First-principles data

InGaZnO$_4$ (amorphous, low density, 4.75 g/cm³), O atom (bonded to 3 In and 1 Zn at 1.93 to 2.33 Å), quenched structure 5, no defects / LAK on r2SCAN geometries (remark: such values missed their lab check; a learned potential made the glass) / ¹⁷O quadrupole coupling constant (C_Q): 1.16 MHz